tetragonal Os2Al3 in I4/mmm, #139, Os_{i}, interstitial void site, not a split interstitial, lowest-energy configuration found; PBEsol + dilute-defect thermodynamics with r2SCAN vibrations (remark: not checked against measurements; uses lower magnetic states in which it wasn't relaxed); log10 c_eq (per lattice site) at 400 °C, stoichiometric composition -50.2; base-10 logarithm of the equilibrium number of defects per lattice site at 400 °C in off-stoichiometric material with 0.2 at.% excess aluminum -55.2; base-10 logarithm of the equilibrium number of defects per lattice site at 400 °C in off-stoichiometric material with 0.2 at.% excess osmium -45.2
cubic RuAl in Pm-3m, #221, Al_{i}, two Al atoms sharing one Al site, pair axis roughly ∥ ⟨110⟩; RPBE + dilute-defect thermodynamics with r2SCAN vibrations (remark: not checked against measurements; uses lower magnetic states in which it wasn't relaxed); log10 c_eq (per lattice site) at 400 °C, stoichiometric composition -35.9; base-10 logarithm of the equilibrium number of defects per lattice site at 400 °C in off-stoichiometric material with 0.2 at.% excess aluminum -33.6; base-10 logarithm of the equilibrium number of defects per lattice site at 400 °C in off-stoichiometric material with 0.2 at.% excess ruthenium -38.2